Within r²SCAN+U, AcF₈Li₂U (I-4) is found to have a separation of the two highest valence bands in the VBM spin channel of 0.05 eV.
Within r²SCAN+rVV10, CsNaNpCl6 (P-31c) is found to have a separation of the two highest valence bands in the VBM spin channel of 0.00 eV and an E_VBM − E_VBM(opposite spin) of 1.20 eV.
Br₆InTlV (P-31c) was studied in r²SCAN+U+rVV10, where its separation of the two highest valence bands in the VBM spin channel equals 0.00 eV.
Mn₂S₄Sn (Cmmm) was studied in r2SCAN meta-GGA, where its separation of the two highest valence bands in the VBM spin channel equals 0.08 eV.
B₂KMoO₆ (R-3) was studied in r²SCAN+U, where its separation of the two highest valence bands in the VBM spin channel equals 1.37 eV.
Within r²SCAN+U, ilvaite (CaFe₃HO₉Si₂) (Pnma) is found to have a separation of the two highest valence bands in the VBM spin channel of 0.00 eV.
PdAsO₄·H₂O (C2/c) was studied in r2SCAN meta-GGA, where its separation of the two highest valence bands in the VBM spin channel equals 0.00 eV.
Within r2SCAN meta-GGA, Cu₂F₆Mg (Pnnm) is found to have a separation of the two highest valence bands in the VBM spin channel of 0.15 eV.